According to DD-r²SCANH, Na substituting for Mg (site 2 of 2) in MgBiO3 in R3 (1 in 8) (remark: doubtful) has a calculated width of the largest electronic gap close to EF of 1.653 eV.